{"compound": "Ba2SrUO6", "space_group": "Fm-3m", "system": "carriers: electrons", "method": "HSE06 without spin-orbit coupling, at 300 K", "m*_DOS (electrons, HSE06, no SOC) [m_0]": 47.17}